Relaxed structures from a DFT study of ZrCp(NMe2)3 adsorbed on Si(111), with one H on each top Si atom

They can include metastable forms and reference structures, such as a clean host or a free molecule. Learned potentials proposed many of the starting structures, and made any amorphous part.

A slab (C11H41N3Si54Zr), relaxed in r2SCAN+rVV10 with the first 27 atoms held:
110
Lattice="11.531 0 0 -5.7655 9.9862 0 0 0 34" pbc="T T F"
H 1.922 1.11 5
H 5.766 1.11 5
H 9.609 1.11 5
H 0 4.438 5
H 3.844 4.438 5
H 7.687 4.438 5
H -1.922 7.767 5
H 1.922 7.767 5
H 5.766 7.767 5
Si 1.922 1.11 6.496
Si 5.766 1.11 6.496
Si 9.609 1.11 6.496
Si 0 4.438 6.496
Si 3.844 4.438 6.496
Si 7.687 4.438 6.496
Si -1.922 7.767 6.496
Si 1.922 7.767 6.496
Si 5.766 7.767 6.496
Si 0 0 7.28
Si 3.844 0 7.28
Si 7.687 0 7.28
Si -1.922 3.329 7.28
Si 1.922 3.329 7.28
Si 5.766 3.329 7.28
Si -3.844 6.657 7.28
Si 0 6.657 7.28
Si 3.844 6.657 7.28
Si 0.001 0.001 9.631
Si 3.846 -0.001 9.626
Si 7.688 0.001 9.629
Si -1.918 3.324 9.634
Si 1.918 3.323 9.63
Si 5.77 3.33 9.628
Si -3.841 6.653 9.629
Si -0.001 6.653 9.629
Si 3.845 6.656 9.626
Si 0.001 2.215 10.44
Si 3.847 2.22 10.405
Si 7.689 2.219 10.422
Si -1.921 5.543 10.424
Si 1.924 5.543 10.409
Si 5.766 5.548 10.416
Si -3.84 8.874 10.408
Si 0.001 8.873 10.411
Si 3.845 8.874 10.409
Si -0.001 2.207 12.805
Si 3.85 2.22 12.751
Si 7.69 2.216 12.776
Si -1.919 5.54 12.779
Si 1.925 5.54 12.756
Si 5.765 5.552 12.768
Si -3.835 8.873 12.755
Si 0 8.871 12.76
Si 3.845 8.874 12.756
Si 1.944 1.1 13.525
Si 5.763 1.104 13.52
Si 0.01 4.438 13.541
Si 3.846 4.434 13.526
Si 7.681 4.439 13.535
Si -1.919 7.763 13.53
Si 1.925 7.759 13.509
Si 5.771 7.776 13.519
Si 9.598 1.092 13.551
H 9.545 1.026 15.046
H 2.01 1.075 15.017
H 5.738 1.095 15.015
H 3.839 4.422 15.023
H 0.04 4.476 15.035
H 7.657 4.452 15.031
H -1.92 7.774 15.027
H 1.924 7.752 15.002
H 5.78 7.801 15.013
H 0.03 1.794 15.998
H 9.575 3.202 16.095
H 4.221 6.768 16.411
H 1.181 8.942 16.749
H 7.025 1.616 16.952
C -0.042 1.635 17.084
C 9.602 3.063 17.189
H 2.694 7.224 17.175
H 6.336 7.799 17.222
H 0.36 0.637 17.29
C 3.756 7.069 17.363
N 10.121 1.766 17.544
H 0.623 2.37 17.564
H 8.592 3.208 17.572
H -1.296 3.87 17.588
C 1.276 9.501 17.669
C 7.076 0.92 17.776
N 4.376 8.256 17.91
H 3.86 6.211 18.047
C 5.787 7.993 18.156
Zr 9.4 0.111 18.562
H 6.264 8.835 18.663
H 5.918 7.108 18.797
C 1.397 8.959 18.972
C 7.218 1.253 19.143
H 1.418 7.909 19.224
H 7.295 2.25 19.553
C 7.264 0.048 19.885
H -0.512 2.358 20.114
N 10.487 0.344 20.302
H 4.328 8.335 20.833
C -0.503 1.562 20.86
H 1.603 9.951 20.956
H 0.535 1.419 21.198
C 4.741 9.251 21.266
H 5.768 9.026 21.595
H -1.077 1.907 21.736
H 4.158 9.489 22.171

A slab (C11H41N3Si54Zr), relaxed in r2SCAN+rVV10 with the first 27 atoms held:
110
Lattice="11.531 0 0 -5.7655 9.9862 0 0 0 34" pbc="T T F"
H 1.922 1.11 5
H 5.766 1.11 5
H 9.609 1.11 5
H 0 4.438 5
H 3.844 4.438 5
H 7.687 4.438 5
H -1.922 7.767 5
H 1.922 7.767 5
H 5.766 7.767 5
Si 1.922 1.11 6.496
Si 5.766 1.11 6.496
Si 9.609 1.11 6.496
Si 0 4.438 6.496
Si 3.844 4.438 6.496
Si 7.687 4.438 6.496
Si -1.922 7.767 6.496
Si 1.922 7.767 6.496
Si 5.766 7.767 6.496
Si 0 0 7.28
Si 3.844 0 7.28
Si 7.687 0 7.28
Si -1.922 3.329 7.28
Si 1.922 3.329 7.28
Si 5.766 3.329 7.28
Si -3.844 6.657 7.28
Si 0 6.657 7.28
Si 3.844 6.657 7.28
Si 0.001 0.002 9.627
Si 3.845 0.002 9.628
Si 7.687 0.001 9.628
Si -1.92 3.33 9.633
Si 1.922 3.329 9.632
Si 5.767 3.328 9.628
Si -3.84 6.656 9.627
Si -0.002 6.656 9.632
Si 3.838 6.657 9.626
Si 0.001 2.219 10.423
Si 3.846 2.22 10.418
Si 7.689 2.219 10.419
Si -1.922 5.547 10.43
Si 1.919 5.546 10.423
Si 5.764 5.551 10.399
Si -3.843 8.874 10.407
Si 0.001 8.877 10.414
Si 3.845 8.876 10.407
Si 5.762 5.554 12.742
Si 0.006 2.215 12.779
Si 3.847 2.219 12.771
Si 7.688 2.219 12.771
Si -1.926 5.549 12.79
Si 1.918 5.547 12.778
Si -3.842 8.874 12.753
Si 0.001 8.879 12.764
Si 3.847 8.874 12.754
Si 1.932 1.098 13.529
Si 5.768 1.109 13.534
Si 9.611 1.101 13.526
Si -0.002 4.433 13.545
Si 3.852 4.443 13.521
Si 7.668 4.441 13.523
Si -1.921 7.777 13.531
Si 1.926 7.772 13.522
Si 5.769 7.767 13.52
H 1.949 1.068 15.021
H 5.768 1.105 15.03
H 9.608 1.07 15.022
H 0.002 4.422 15.043
H 7.604 4.448 15.014
H 3.889 4.465 15.017
H -1.926 7.816 15.025
H 1.94 7.795 15.016
H 5.768 7.76 15.016
H -1.942 5.544 16.045
H 9.173 3.097 16.346
H 2.105 3.734 16.303
H 0.033 2.044 16.486
H 1.284 5.964 16.734
C -1.98 5.636 17.142
C 1.837 3.153 17.172
C 0.749 2.256 17.268
H 1.107 7.607 17.346
C 9.133 3.307 17.428
H -3.021 5.885 17.402
H -1.348 6.476 17.434
C 1.538 6.62 17.574
H 2.635 6.737 17.586
H 8.079 3.511 17.674
N -1.551 4.418 17.795
H 9.423 2.395 17.956
C 2.517 3.154 18.412
C 0.754 1.699 18.565
H 3.389 3.743 18.656
N 1.02 6.099 18.819
Zr 0.197 4.213 18.872
H 0.047 0.982 18.957
C 1.844 2.259 19.275
H 0.859 7.981 19.758
C 1.301 6.987 19.925
H 2.383 7.136 20.067
H 2.117 2.03 20.294
H 9.003 3.978 20.407
N -0.475 4.045 20.811
H 0.884 6.588 20.85
C -1.842 3.856 21.246
H 1.482 4.076 21.584
H 9.532 2.855 21.679
C 0.453 3.898 21.911
H -2.119 4.587 22.019
H 0.412 2.893 22.361
H 0.238 4.622 22.711
